Simulation summary

subsurface interstitial O under the Mo/Si-terminated tetragonal MoSi2(110) surface, the most weakly bound atom of an adsorbed layer of 5.6 O atoms/nm² (3 per cell), with the others left on the surface, most stable site up to 2.15 Å deep by rev-vdW-DF2 (remark: metastable, as a structure with another adatom moved lies lower) => perpendicular height of oxygen measured from the outermost atoms of the clean surface -0.52 Å, d_min(O–Si) 1.74 Å, d_min(O–Mo) 2.11 Å, d(O–O) to the nearest other atom of the adlayer 2.38 Å, O Bader charge -1.34 e
Ir(acac)3 adsorbed on Ir(211) precovered with 4.4 Al per nm², 1.82 nm² cell, acac: acetylacetonate by rev-vdW-DF2 => d_min(C–Ir), adsorbate C to surface Ir 2.10 Å, d_min(C–Al), adsorbate C to surface Al 2.51 Å, d_min(O–Al), adsorbate O to surface Al 1.84 Å, d_min(O–Ir), adsorbate O to surface Ir 2.33 Å, longest carbon-carbon bond length in the adsorbate 1.53 Å, maximum Ir-O bond length within the adsorbate 2.09 Å
carborundum (SiC) in P6_3mc, Si-site C at the C core of the vacancy-type Frank partial dislocation, 4H polytype, Burgers vector 1/4[0001], line along ⟨11-20⟩, fault plane (0001), lowest core structure found, one defect per 12.3 Å of line by HSE06 on r2SCAN geometries (remark: the same calculation in r2SCAN missed its lab check in Si) => binding energy to the dislocation (positive = attractive) at a Fermi level 0.74 eV above the VBM 2.91 eV, binding energy to the dislocation (positive = attractive) at a Fermi level 2.27 eV above the VBM 2.03 eV
layered hexagonal (held flat) AlN with Mg on 8.33% of the cation sites and Zr on 8.33% of the cation sites, clamped to the wurtzite phase's (0001) plane at +3% biaxial strain, one quasi-random Al40Mg4Zr4N48 cell by r2SCAN+rVV10 (remark: not checked against measurements) => energy difference from the wurtzite film, E − E_film(wurtzite) 135.9 meV per formula unit
4H-SiC (P63mc) with Tl on 2.78% of the C sites (1.3×10²¹ cm⁻³), periodic array of neutral dopants, site beside 4 Si (hexagonal), at the undoped r2SCAN lattice, site symmetry 3m, no spin-orbit coupling by TASK on r2SCAN geometries (remark: not checked against measurements; another form is close in energy, and other methods may prefer it) => calculated mean energy of the minority-spin Tl p level in the gap above the valence band edge 1.82 eV, calculated minimum energy of the minority-spin Tl p impurity band in the band gap, measured from the valence-band edge 1.28 eV, calculated upper band edge of the in-gap Tl p level (minority spin) above the VB edge 2.59 eV, occupancy of the minority-spin in-gap Tl p level 74 %, share on Tl of the minority-spin Tl p level in the gap 32 %
gas-phase protolysis Ti(N(CH3)2)3Cp + CH3OH → Ti(N(CH3)2)3(CH3O) + CpH by PW6B95-D3(BJ)//ωB97X-D3(BJ) (remark: the same calculation in ωB97M-V missed its lab check on activation energies; part of the path wasn't followed, so the barrier may be higher) => activation enthalpy at 298 K relative to the separated reactants on the singlet surface 69.5 kJ/mol
lithium and hafnium co-doped GaN, rocksalt phase, at 4.17% and 8.33% of the cation sites, respectively, stress-free, one quasi-random Ga42Hf4Li2N48 cell by DFT-LDA (remark: the same calculation in r2SCAN+rVV10 missed its lab check) => E − Ewz 648.4 meV per formula unit
the reaction Cu(hfac)(vtms)(g) + 7 (CH3)2NNH2(g) → Cu(s) + vtms(g) + 7 CH3NCH2(g) + 3 HCN(g) + 2 CO(g) + 13/2 H2(g) + 2 N2(g) + 6 HF(g), hfac: hexafluoroacetylacetonate, vtms: vinyltrimethylsilane, SiC5H12 by ωB97M-V with measured sublimation enthalpies (remark: this method missed its lab check) => ΔH(298 K) of reaction 2.96 eV
bare InP(110), C atom (in C2H6In; bonded to 3 H and In; C-In 2.23 Å) of reacted InMe3 (split into C2H6In (on In and P) and CH3 (on P)), coverage 0.68 per nm² by HSE06 ΔSCF on r2SCAN+rVV10 geometries (remark: not checked against measurements; other products may be lower) => C 1s core-level shift (CLS) referenced to C with 3 H and one In as bonded neighbors in the free TMIn molecule -1.21 eV
a shorted capacitor of polar (Pca21) Hf0.5Zr0.5O2 (111) between Rh(111) electrodes, 6 cation planes thick, ordered alloy, fcc Rh strained to fit the film, abrupt single-domain model, polarization counted from cubic fluorite, with 1/2 O added and 1/2 H added for each outermost cation at its top interface by TASK on r2SCAN+rVV10 geometries (remark: not checked against measurements; such voltages were far off in lab checks, mostly with the wrong sign) => built-in potential Vbi (n-type Schottky barrier at the top electrode minus that at the bottom, at D = 0) 0.23 V
OH-terminated m-ZrO2(-111) (4.5 bridging OH nm⁻²), surface Zr atom (bonded to 6 O, and to N of the adsorbate; 1.6 Å below the adsorbate-free surface's top heavy atom) beside intact adsorbed 1,2,4-triazole, coverage 0.75 per nm² by r2SCAN ΔSCF on r2SCAN+rVV10 geometries (remark: its lab check passed, but had no case like this; its calibration, in a metal, may not carry over; less sure for a transition metal in a compound) => binding energy Eb of the zirconium 3d5/2 level with respect to the vacuum level of the surface without adsorbates (calibrated to one measured line) 185.88 eV
hydroxylated α-cristobalite SiO2(101) (single silanols, 4.9 OH/nm²), C atom (in C8H17N2Ni; bonded to H, N and 2 C; C-N 1.47 Å, C-C 1.52 to 1.53 Å) of the adsorbed product of the step O-H* + Ni(iPr-amd)2 → O-Ni(iPr-amd)* + HiPr-amd (iPr-amd = N,N'-diisopropylacetamidinato), coverage 0.61 per nm² by HSE06 ΔSCF on r2SCAN+rVV10 geometries (remark: not checked against measurements; the product may have lower forms) => C 1s core-level shift with respect to C bound to 4 H atoms in gaseous CH4 0.55 eV
cubic diamond (carbon), H-Be pair (H_i–Be_C), charge -1, atom: C with 3 C at 1.51 Å and 1 Be at 1.59 Å, 1.6 Å from the defect by r2SCAN ΔSCF (remark: such values missed their lab check; one k-point can split like atoms by about 0.3 eV) => C 1s binding energy shift with respect to the pristine bulk -3.16 eV, initial-state component of the carbon 1s XPS chemical shift, referenced to the defect-free host -3.30 eV, final-state contribution to the C 1s core-level shift relative to the perfect crystal 0.14 eV
ScAl in Pm-3m, Ge migration by the vacancy mechanism, on Al's site, paired with a vacancy of Al by optB86b-vdW on r2SCAN geometries (remark: not checked against measurements) => impurity–vacancy binding energy (positive if attractive) 0.28 eV
hafnium metal (Hf) in P6_3/mmc, Ti dissolved by r²SCAN (remark: this method missed its lab check on differences between solutes) => equilibrium activation energy for diffusion by the vacancy mechanism, relative to its most stable site 3.43 eV
the aqueous cleavage of the Ge-H bond of Ge(GeH3)3-H (a cluster model of germanium) by OH⁻ with N(CH3)4⁺, 3 further explicit waters, etchant at 1 mol/L, its parts already together, direct path with no adduct by r2SCAN-D4/SMD//B3LYP-D4 (remark: this method missed its lab check) => Gibbs free energy of the reactant complex relative to the separated reactants at 25 °C 23.7 kJ/mol, Gibbs free energy of the intermediate (bond cleaved, new group on the central atom) relative to the separated reactants at 25 °C 107.9 kJ/mol, Gibbs energy ΔG of transition state 2 (transfer of hydrogen) relative to the infinitely separated reactants at 25 °C 101.5 kJ/mol, relative Gibbs energy of the post-reaction complex (25 °C, separated reactants as zero) 8.2 kJ/mol
elemental ruthenium (Ru) in P6_3/mmc, defect pair of interstitial oxygen and off-center chlorine substituting for ruthenium, 96-site supercell, 4.22 Å apart, sharing 1 host neighbour, Cl beside 4 Ru, O beside 4 Ru by r²SCAN => d_min(O-Ru) 1.89 Å
α-AlF3(11-20), reaction Al* + 3 F* + 2 CO(g) → Al vacancy + AlF3(CO)2(g) at a top Al atom (originally bonded to 5 F), 1.39 nm² cell by rev-vdW-DF2//r2SCAN+rVV10 (remark: not checked against measurements) => overall reaction energy per atom removed 2.54 eV
Si2N2O in Cmc21, Bi on Si's site, charge -2, spin 1/2, about C1 symmetry, nucleus: N with 2 Si at 1.64 Å, 2.65 Å from the atom with the most spin by DD-PBE0 on HSE06 geometries (remark: this charge is never the stable one) => ¹⁴N Fermi contact hyperfine constant 35.6 MHz, ¹⁴N anisotropic hyperfine constant b (A∥ = a + 2b) 5.58 MHz, net spin within the atom's Voronoi cell 0.120 electrons
the aqueous equilibrium [Bi(NH3)3(H2O)5]³⁺ + NH3 ⇌ [Bi(NH3)4(H2O)4]³⁺ + H2O by PBE0-D3(BJ)/SMD//B3LYP-D4 with no outer waters (remark: the same calculation in ωB97M-V/SMD missed its lab check; the method's mean absolute error on like measurements is 10.0 log units) => log₁₀ K_bind (25 °C) 4.6
AlTa2C in P6_3/mmc, Re incorporated on the Al sublattice (ReAl) by PBEsol on r2SCAN geometries (remark: not checked against measurements) => solution energy of Re relative to bulk Re and bulk Al 1.34 eV
amorphous In-Ga-Zn oxide (In:Ga:Zn = 10:1:1), O atom (bonded to 2 In, 1 Ga and 1 Zn; 2.52 Å from the defect) at an O vacancy holding two H (charge 0; as two H on metals; the missing O was bonded to 2 In and 1 Ga; nearest metals In at 1.8 Å, In at 2.1 Å, Ga at 2.9 Å, In at 3.2 Å and In at 3.5 Å) by r²SCAN (remark: such values missed their lab check; a learned potential made the glass) => ¹⁷O quadrupole coupling C_Q (eQV_zz/h) 2.99 MHz, η (EFG) 0.62
substitutional W on Ru sites at the Σ3 (111)[1-10] STGB in CsCl-structured RuAl, 6.49 solute atoms per nm² by PBEsol + Landauer transport (remark: the same calculation in r2SCAN missed its lab check on pure metals' clean boundaries; may not be converged) => segregation-induced change in GB specific resistance 0.85 fΩ m², RA product 2.35 fΩ m², mean electron reflectance 76.5 %, area-normalised Landauer conductance, G/A 0.3257 ×10¹⁵ S/m²
gas-phase formation of Pt(C2H5)Cl(CO)2 and Al(C2H5)2Cl from PtCl2(CO)2 and Al(C2H5)3 via ligand exchange by r2SCAN-D4//ωB97X-D3(BJ) (remark: not checked against measurements) => activation enthalpy at 298 K relative to the separated reactants on the singlet surface -14.7 kJ/mol
cleavage of Pt(CH2CHCH2)(CH2CHCH)* into Pt(CH2CHCH2)* and CH2CHCH* on PtSi(011) terminated by Si (axis convention b < a < c) by r2SCAN+rVV10//rev-vdW-DF2 (remark: the same calculation in rev-vdW-DF2 missed its lab check; the barrier may be far too high, as the path may not begin at the reactant's lowest pose) => reaction barrier measured from the adsorbed reactant 0.44 eV
substitutional Zn on the Al site at the Σ5 (310)[001] symmetric tilt grain boundary in L1₂-ordered Al3Sc, substituting for Al 1.2 Å from the boundary plane, one solute atom per 1.06 nm² by r²SCAN (remark: not checked against measurements) => impurity segregation energy with respect to a substitutional lattice site in bulk Al3Sc (negative if bound) -0.08 eV
bare bixbyite Y2O3(111), ligand transfer O* + Hacnac → O-H* + acnac* (acnac = 4-iminopent-2-en-2-olate), which hands acnac to a top Y atom (originally bonded to 5 O), 1.94 nm² cell by r2SCAN+rVV10 => zero-point correction to the activation barrier from the adsorbed state -0.11 eV, ΔZPE of the transition state relative to the separated reactants -0.09 eV, zero-point vibrational energy correction to the adsorption energy before reaction 0.01 eV
H-covered Mo(100) at a coverage of 10.1 H atoms/nm², starting from the clean surface, removal of one surface atom as Mo(g), 0.79 nm² cell by r2SCAN+rVV10 (remark: not checked against measurements; an upper bound; r2SCAN+rVV10's magnetism here may be an artefact) => removal energy of the most easily removed site found, with surface species providing any ligands 6.40 eV
reaction of H3O⁺(aq) with the SiGe model cluster SiH(OH)2-GeH3 that hydrolyzes the Si–Ge bond, 3 further explicit waters, etchant at 1 mol/L, direct path with no adduct by ωB97M-V/SMD//B3LYP-D4 (remark: this method missed its lab check; probably too high, as the hydronium must stay beside the bond; ωB97M-V's barriers for Ge and SiGe are far above those from measured etch rates) => gas-phase electronic energy term in the Gibbs free energy barrier ΔG‡ at 25 °C 230.2 kJ/mol, solvation part of ΔG_act (continuum model, T = 25 °C) -172.2 kJ/mol, zero-point energy contribution to the Gibbs free energy of activation at 25 °C 8.2 kJ/mol, ΔH_therm contribution to ΔG‡(25 °C) -5.5 kJ/mol, entropic contribution (−TΔS‡) to the Gibbs free energy of activation at 25 °C 60.7 kJ/mol
(-111) surface of monoclinic HfO2, hydroxylated with 2.3 terminal and 2.3 bridging OH per nm², reaction O-H* + SnI4 → O-SnI3* + HI (first ligand exchange), 1.31 nm² cell by r2SCAN+rVV10 (remark: this method missed its lab check on barriers) => activation energy barrier relative to an intermediate state 1.01 eV, energy of the transition state with respect to the infinitely separated reactants -0.87 eV, reverse barrier, transition-state energy minus that of an intermediate 0.92 eV, largest energy rise from any state to any later state along the reaction coordinate, including product desorption 1.61 eV
6-layer WS2 stack with AbA CaC AbA BcB AbA BcB stacking, sites lettered from the bottom, anions in capitals by HSE06 on r2SCAN+rVV10 geometries (remark: not checked against measurements) => energy of the valence band top at the Gamma point measured from the vacuum level above -5.540 eV, contribution of layer 1 from the bottom to the valence band maximum 2 %, contribution of layer 2 from the bottom to the valence band maximum 9 %, contribution of layer 3 from the bottom to the valence band maximum 26 %, contribution of layer 4 from the bottom to the valence band maximum 37 %, contribution of layer 5 from the bottom to the valence band maximum 22 %
gas-phase ion-pair formation e⁻ + MgCp2(NH3) → MgCp2⁻ + NH3⁺ + e⁻ by B2GP-PLYP-D3(BJ)//ωB97X-D3(BJ) (remark: not checked against measurements) => 0 K thermochemical threshold energy 10.73 eV